Crystal  Space group  Case  Method  Remark  Result  experiment
ordered ZnIn0.75Al0.25PTe  R3m, rhombohedral  carriers: both  hybrid DFT (HSE06)  -  HSE06 electron effective mass along the lightest direction 0.12 m_e; HSE06 electron effective mass along the heaviest direction 0.16 m_e; electron density-of-states effective mass (HSE06) 0.12 m_e; assured conduction-band density of states effective mass at the HSE06 level 0.12 m_e; N_v*K* (electrons, HSE06) 0.9; assured N_v*K* for electrons (HSE06) 0.9  -
monoclinic Ca2Nb2O7  -  -  DFT (r2SCAN)  -  volumetric mass density 4.49 g/cm^3; E_hull (compound itself excluded from the hull) -20 meV/atom; cohesive energy 6.56 eV atom⁻¹  density = 4.39 g/cm³
ordered Na0.125Li0.875Mg0.5Cd0.5Bi  I-4m2, tetragonal  -  r²SCAN+rVV10  -  volumetric mass density 5.99 g/cm^3; E_hull (compound itself excluded from the hull) 17 meV/atom; cohesive energy 2.30 eV atom⁻¹  -
Ba3Sn2O5S2  I4/mmm, tetragonal  -  r²SCAN+rVV10  -  volumetric mass density 6.17 g/cm^3; E_hull (compound itself excluded from the hull) 27 meV/atom; cohesive energy 5.19 eV atom⁻¹  -
Ga2Ge2S7  Imm2, orthorhombic  -  r²SCAN+rVV10  -  volume 21.9 A^3/atom  -
ZnGa2GeP4  I-42m  -  r²SCAN+rVV10  -  bulk modulus 89 GPa  -
B2AsP (103)  P-4m2, tetragonal  -  r²SCAN+rVV10  may be polar  E_surf 2.07 J/m2  -
MgAl2SiN4  Pmn21, orthorhombic  -  DD-RSH-CAM  -  calculated band-gap energy 6.56 eV  -
BiMnSnO5  Pbam, orthorhombic  -  r²SCAN+U  -  bulk modulus 108 GPa  -
Be2GeSe4  I-4, tetragonal  -  r²SCAN+rVV10  -  volumetric mass density 4.74 g/cm^3; E_hull (compound itself excluded from the hull) 34 meV/atom; cohesive energy 3.87 eV atom⁻¹  -
ordered Hf0.875Zr0.125O2  P-1, triclinic  -  fully quasi-harmonic phonons in HSE06 (with r²SCAN's k-mesh correction)  -  average linear thermal expansion coefficient at room temperature (HSE06, full QHA) 5.7 10⁻⁶/K  -
GeV2O6  P-1, triclinic  -  r²SCAN+U  -  volumetric mass density 4.83 g/cm^3; E_hull (compound itself excluded from the hull) 61 meV/atom  -
Mg2ZnN2  I4/mmm  temperature: 300, grain: 20  DFT (r2SCAN)  -  maximum directional lattice thermal conductivity at room temperature from the Boltzmann transport equation with r2SCAN 47.58 W/mK; average LTC at room temperature excluding isotope scattering, from r2SCAN Boltzmann transport calculations 54.58 W/mK; four-phonon contribution to the total scattering rate of heat-carrying phonons at room temperature (BTE, r2SCAN) 5.8 %; phonon mean free path at 50% cumulative lattice thermal conductivity at room temperature (BTE, r2SCAN) 94.5 nm; lattice thermal conductivity along the a axis at room temperature from the Boltzmann transport equation with r2SCAN 47.58 W/mK; κ_lat,b (300 K, BTE, r2SCAN) 47.58 W/mK  -
Ba4IrO6  R-3c, rhombohedral  -  DFT (r2SCAN)  -  shear elastic modulus 38 GPa; E 99 GPa  -
MgCoIn  P42/mmc  -  DFT (r2SCAN)  -  bulk modulus 75 GPa  -
Hf2Ti3GeO12  Pc, monoclinic  -  DFT (r2SCAN)  -  maximum directional lattice thermal conductivity at room temperature from the Boltzmann transport equation with r2SCAN 3.42 W/mK  -
scheelite-type BaWO4  I41/a, tetragonal  -  r²SCAN+U  -  heat of formation -2.81 eV atom⁻¹  formation enthalpy = -402 kcal/mol (298 K)
Cs3GaS3  P21/c, monoclinic  temperature: 300  Boltzmann equation in PET-MAD, on a structure that the potential relaxed and DFT didn't  -  mean relative phonon linewidth at room temperature (BTE, machine-learning potential) 8.65 %  -
Al2S3  R-3c  -  DFT (r2SCAN)  -  volume 17.2 A^3/atom  -
LuScAl2O6  P21/m  -  r²SCAN with the gap of HSE06, with independent particles  -  max. principal optical refractive index extrapolated to zero photon energy 1.94; single-oscillator energy E_0 11.5 eV  -
MgHfAgB3  P-3m1, trigonal  -  DFT (r2SCAN)  -  heat of formation -0.58 eV atom⁻¹  -
Be7SiN6  P-3m1, trigonal  -  DFT (r2SCAN)  -  volumetric mass density 2.85 g/cm^3; cohesive energy 5.49 eV atom⁻¹  -
ordered PbTe0.5S0.5 (010)  Pmn21, orthorhombic  -  DFT (r2SCAN)  -  ionisation energy 4.59 eV  -
Ti4ZnB6  Cmmm, orthorhombic  -  anisotropic Eliashberg theory in r²SCAN  -  anisotropic Eliashberg T_c (r2SCAN) 0.0 K  -